DFT results

When the bond scission of adsorbed MoOF4 that gives MoF4* and O* on molybdenum (111) is calculated with harmonic transition-state theory on r²SCAN+rVV10//rev-vdW-DF2 (remark: the same calculation in rev-vdW-DF2 missed its lab check on barriers; it probably has a faster way to split; a reactant or product has no intact minimum; further bonds break past the saddle), the log10 of the forward rate constant in s⁻¹ (200 °C) is 4.3, the log10 of the forward rate constant in s⁻¹ (300 °C) is 5.9, the log10 of the forward rate constant in s⁻¹ (400 °C) is 7.0 and the log10 of the reaction probability per collision from the gas (300 °C) is 0.0.

When the reaction Ru(cod)(CO)3* + O* → Ru(cod)(CO)2* + CO2* on Ru(0001) (cod: 1,5-cyclooctadiene) is calculated with harmonic transition-state theory on optB88-vdW//rev-vdW-DF2 (remark: the same calculation in rev-vdW-DF2 missed its lab check on barriers; a ligand is bound by another atom than usual; only an estimate, as no saddle converged), the log10 of the forward rate constant in s⁻¹ (200 °C, per site at unit coverages) is -6.3, the log10 of the forward rate constant in s⁻¹ (300 °C, per site at unit coverages) is -2.8 and the log10 of the forward rate constant in s⁻¹ (400 °C, per site at unit coverages) is -0.3.